Calculated properties

formula; case; functional; remark; mean reaction energy, ΔE_rxn, per molecule [eV]; re-adsorption reaction energy of the least strongly bound molecule [eV]
amorphous SiO2 with 4.1 OH per 100 Å² of surface; full inhibitor layer of imidazole (bound by imidazole → imidazole*), grafting density 4.8 molecules/nm², 1.45 nm² simulation cell; ωB97M-V//r2SCAN+rVV10; "r2SCAN+rVV10 missed its lab check on layers' densities and losses; one patch of a glass that a learned potential made; the slab has a lower form; this layer may not form"; -0.98; -0.85
bare Ru(0001); full inhibitor layer of CF3COOH (bound by CF3COOH → C2O2F3* + ½ H2), 1.57 nm² cell, 6.3 molecules per nm²; rev-vdW-DF2//r2SCAN+rVV10; r2SCAN+rVV10 missed its lab check on layers' densities and losses; -1.30; -0.24
Mo(110) (clean surface); full inhibitor layer of benzotriazole (bound by benzotriazole → C6H5N3*), grafting density 2.0 molecules/nm², 1.54 nm² simulation cell; rev-vdW-DF2//r2SCAN+rVV10; "r2SCAN+rVV10 missed its lab check on layers' densities and losses; sensitive to the site"; -5.57; -5.38
amorphous HfO2 with 6.7 OH per 100 Å² of surface; full inhibitor layer of 1,2,4-triazole (bound by triazole + OH* → C2H2N3* + H2O), grafting density 4.2 molecules/nm², 1.19 nm² simulation cell; optB88-vdW//r2SCAN+rVV10; "r2SCAN+rVV10 missed its lab check on layers' densities and losses; one patch of a glass that a learned potential made"; -0.36; -0.21
amorphous Al2O3 with 7.2 OH per nm²; full inhibitor layer of acetylacetone (enol) (bound by Hacac + OH* → C5H7O2* + H2O), 1.11 nm² cell, 3.6 molecules per nm²; rev-vdW-DF2//r2SCAN+rVV10; "r2SCAN+rVV10 missed its lab check on layers' densities and losses; one patch of a glass that a learned potential made; the slab has a lower form"; -0.20; 0.20
Cu(111) (clean surface); full inhibitor layer of butyl(dimethylamino)dimethylsilane (bound by SiMe2(nBu)(NMe2) → SiC8H20N* + ½ H2), grafting density 1.3 molecules/nm², 1.48 nm² simulation cell; r2SCAN+rVV10; this method missed its lab check on layers' densities and losses; -0.71; -0.73
W(110) (clean surface); full inhibitor layer of acetylacetone (enol) (bound by Hacac → C5H7O2* + ½ H2), grafting density 2.7 molecules/nm², 1.48 nm² simulation cell; r2SCAN+rVV10; "this method missed its lab check on layers' densities and losses; this form may be reached only by further steps"; -3.26; -2.91
bare TiN(100); full inhibitor layer of 1,2,4-triazole (bound by triazole → C2H2N3* + ½ H2), 1.78 nm² cell, 5.6 molecules per nm²; r2SCAN+rVV10; this method missed its lab check on layers' densities and losses; -1.87; -1.53
amorphous Si3N4 with 4.3 NH2 and 4.3 NH per nm²; full inhibitor layer of dichlorodimethylsilane (bound by SiMe2Cl2 + H* → SiC2H6Cl* + HCl), 1.16 nm² cell, 2.6 molecules per nm²; rev-vdW-DF2//r2SCAN+rVV10; "r2SCAN+rVV10 missed its lab check on layers' densities and losses; one patch of a glass that a learned potential made; the slab has a lower form"; 0.04; 0.22